First-principles data

Formula; Space group; Method; Hole effective mass mh* harmonically averaged over directions [mₑ]
In2Al3As5; C2; PBEsol; 0.155